We ran r2SCAN on NaPaO3 (space group R3c) and found that its ε_inf is 4.15. We ran r2SCAN on CaZn(SeCN)4 (space group P-1) and found that its ε_inf is 3.51, its wavenumber of the lowest optical phonon at the Γ point is -24 cm-1 and its highest phonon frequency at Γ with the non-analytical term correction is 2189 cm-1. When KScCr2O8 (space group P-3) is calculated with r2SCAN, the ε_inf is 3.38, the frequency of the lowest-lying optical mode is 23 cm-1, the highest phonon frequency at Γ with the non-analytical term correction is 1052 cm-1, the highest principal index of refraction is 1.88 and the largest principal Born effective charge of Sc is 5.96 e. When Rb2SrSb2O7 (space group I4/mmm) is calculated with r2SCAN, the ε_inf is 3.69, the wavenumber of the lowest optical phonon at the Γ point is 77 cm-1 and the highest phonon frequency at Γ with the non-analytical term correction is 762 cm-1. We ran r2SCAN on Ga4SiP2S (space group I-4) and found that its ε_inf is 9.74, its wavenumber of the lowest optical phonon at the Γ point is 97 cm-1 and its highest phonon frequency at Γ with the non-analytical term correction is 421 cm-1. We ran r2SCAN on LiLaS2 (space group R-3m) and found that its ε_inf is 5.40. We ran r2SCAN on sodium technetate(VII) (space group I-42m) and found that its ε_inf is 2.92, its frequency of the lowest-lying optical mode is 137 cm-1, its highest phonon frequency at Γ with the non-analytical term correction is 967 cm-1 and its ν(Na) for oscillation in unison with its own images is 149 cm-1. When Ti2NbO2N3 (space group Cmcm) is calculated with PBEsol, the ε_inf is 10.76, the wavenumber of the lowest optical phonon at the Γ point is 116 cm-1, the highest phonon frequency at Γ with the non-analytical term correction is 818 cm-1, the zero-frequency birefringence is 4.31 and the lowest polar phonon frequency is 157 cm-1. We ran r2SCAN on TlC4N3 (space group P-1) and found that its ε_inf is 3.04, its wavenumber of the lowest optical phonon at the Γ point is 19 cm-1 and its highest phonon frequency at Γ with the non-analytical term correction is 2289 cm-1. When CH2N2 (space group P21) is calculated with r2SCAN, the ε_inf is 3.33, the wavenumber of the lowest optical phonon at the Γ point is 128 cm-1, the highest phonon frequency at Γ with the non-analytical term correction is 3642 cm-1 and the mean infrared-active phonon frequency is 206 cm-1. We ran r2SCAN on sodium metagermanate (space group Cmc21) and found that its ε_inf is 2.57, its wavenumber of the lowest optical phonon at the Γ point is 136 cm-1, its highest phonon frequency at Γ with the non-analytical term correction is 867 cm-1 and its mean infrared-active phonon frequency is 264 cm-1. When Sn2GeBr6 (space group C2/m) is calculated with r2SCAN, the ε_inf is 6.09.